Computed values

| Compound | Space group | Functional | Result |
|---|---|---|---|
| quaternary Heusler TaFeCoAl | - | DFT-r2SCAN | nearest neighbours (Fe–Al) 2.57 Å; nearest neighbours (Ta–Co) 2.57 Å; nearest neighbours (Ta–Fe) 2.57 Å |
| LaMgAuGa | F-43m | DFT-r2SCAN | nearest neighbours (La–Au) 3.09 Å; nearest neighbours (La–Ga) 3.09 Å; nearest neighbours (Mg–Au) 3.09 Å |
| BaLaFe<sub>2</sub>O<sub>6</sub> | P4/mmm | r2SCAN+U | nearest neighbours (Fe–O) 1.96 Å; nearest neighbours (La–O) 2.68 Å; nearest neighbours (Ba–O) 2.79 Å |
| Pb<sub>2</sub>NiNpO<sub>8</sub> | Cmmm | r2SCAN+U | nearest neighbours (Np–O) 2.02 Å; nearest neighbours (Ni–O) 2.08 Å; nearest neighbours (Pb–O) 2.13 Å |
| Zr<sub>2</sub>FeGa<sub>8</sub> | P4/mmm | DFT-r2SCAN | nearest neighbours (Fe–Ga) 2.43 Å; nearest neighbours (Ga–Ga) 2.61 Å; nearest neighbours (Zr–Ga) 2.88 Å |
| RaTe<sub>2</sub> | C2/c | r2SCAN+rVV10 | nearest neighbours (Te–Te) 2.84 Å; nearest neighbours (Ra–Te) 3.59 Å |
| Y2NiSn4 | Amm2 | DFT-r2SCAN | nearest neighbours (Ni–Sn) 2.45 Å; nearest neighbours (Sn–Sn) 2.90 Å; nearest neighbours (Y–Sn) 3.19 Å |
| Rh<sub>3</sub>Ga<sub>16</sub> | Ccce | DFT-r2SCAN | nearest neighbours (Rh–Ga) 2.40 Å; nearest neighbours (Ga–Ga) 2.58 Å |